free-standing h-BN monolayer with an Sn adatom by rev-vdW-DF2 => lowest-energy charge state for a mid-gap Fermi level 0.00 e
Mo_W–H_ad complex in free-standing monolayer 2H-WSe2 by HSE06 hybrid DFT => lowest-energy charge state for a mid-gap Fermi level 0.00 e, most positive stable charge state 1 e, most negative stable charge state -1 e
an adatom of P on free-standing monolayer 2H-MoSe2 by r²SCAN+rVV10 => lowest-energy charge state for a mid-gap Fermi level 0.00 e
substitutional V at the W site in freestanding monolayer 2H-WS2 under 2% biaxial tensile strain by rev-vdW-DF2 => lowest-energy charge state for a mid-gap Fermi level -1 e
N2 at an sulfur site in freestanding monolayer 2H-MoS2 by HSE06 hybrid DFT => lowest-energy charge state for a mid-gap Fermi level 0.00 e, most positive stable charge state 1 e, most negative stable charge state -1 e